SnGe₃Si₈ (space group P3m1) (uniaxial strain ∥ [0001]: -2%) was studied in SevenNet-l3i5 (machine-learned potential), where its V/N equals 22.1 A^3/atom.